Calculated properties

PBEsol predicts that In<sub>5</sub>Al<sub>3</sub>P<sub>8</sub> [Cm] has a lowest ω<sub>opt</sub>(Γ) (< 0 if imaginary) of 47.14 cm^-1.
r2SCAN gives Ta<sub>2</sub>SiGe<sub>3</sub> [Cm] (using the Mo<sub>2</sub>SiGe<sub>3</sub> cell parameters) an average nearest-neighbour interatomic distance of 2.671 angstrom and a mean distance between the tantalum site and the 10 closest atoms of 2.691 angstrom.
HISS predicts that TaMo<sub>2</sub> [Fd-3m] has a V/N of 17 Å^3/atom.
r2SCAN gives CdBeSSe [Pmn2<sub>1</sub>] (+1.6% equibiaxial strain in (001)) a maximum first-shell Be–neighbour separation r<sub>max</sub> of 2.342 angstrom and an out-of-plane strain ε<sub>⊥</sub> for the (001) orientation of -1.114 %.
PBEsol gives D022 VAl<sub>3</sub> (uniaxial ε_[100] = +1.6%, ε<sub>⊥</sub> = 0) a calculated E<sub>gap</sub> of 0.0 eV.
DD-RSH-CAM gives rubidium potassium copper phosphide (RbK2Cu3P2) [R-3m] a calculated E<sub>gap</sub> of 2.6 eV.
PET-OMat-S (machine-learned potential) gives KNa<sub>2</sub>Au<sub>3</sub>SbP [R3m] (-0.8% equibiaxial strain in (0001)) a lowest ω<sub>opt</sub>(Γ) (< 0 if imaginary) of 35.93 cm^-1.
PBEsol gives IrRhPt<sub>10</sub> [I4/mmm] (+3% equibiaxial strain in (001)) a V/N of 15 Å^3/atom.